Simulation summary

r2SCAN+rVV10 gives the band of the skeletal bend at CH bonded to two C and Hf (mixed with the skeletal bend at C bonded to three C and Hf; Hf-C stretch of CH bonded to two C and Hf; the 3rd highest in wavenumber of 3 such; one mode per cell) at the reacting site after the step O-H* + Hf(MeCp)2Me(OMe) → O-Hf(MeCp)Me(OMe)* + MeCpH on α-cristobalite SiO2(101) with 4.9 single silanols per nm² (1.6 nm² cell) (remark: the product may have lower forms) a fraction of the band's vibrational character from the assigned motion of 25 %.